Calculated properties

gas-phase ion-pair formation e⁻ + GaMe(OH) → GaMe⁺ + OH⁻ + e⁻ by ωB97M-V//ωB97X-D3(BJ) (remark: not checked against measurements) => thermochemical threshold energy at 0 K 8.94 eV
ClF₃ adsorbed at the bare (-111) face of monoclinic HfO₂, coverage 0.76 per nm², reacted: split into FCl (on O) and 2 × F (on Hf), 2 Cl-F bonds opened by rev-vdW-DF2//r²SCAN+rVV10 (remark: not checked against measurements; other products may be lower) => reactive adsorption energy from the gas (negative if exothermic) -3.38 eV
a-InGaZnO₄ (cooling rate 3 K/ps), O atom (bonded to 2 Ga and 1 Zn; 3.48 Å from the defect) at an O vacancy (charge +2; the missing O was bonded to 1 In and 2 Ga; nearest metals Ga at 2.2 Å, In at 2.5 Å, Ga at 2.7 Å, Ga at 3.2 Å and In at 3.7 Å) by r2SCAN meta-GGA (remark: such values missed their lab check; a learned potential made the glass; includes a lasting rearrangement of the glass) => quadrupole coupling C_Q of ¹⁷O 4.95 MHz, field-gradient asymmetry η 0.47
c-ZrO₂ (110) slab in vacuum (Fm-3m, 7 cation layers), symmetry-restricted, without adsorbates by one-shot HSE06 on r²SCAN+rVV10 orbitals and geometries (remark: not checked against measurements; keeps its phase only while its symmetry is held; the k-mesh can miss a band edge) => electron affinity (from the bulk band edge, mean of both faces) 1.25 eV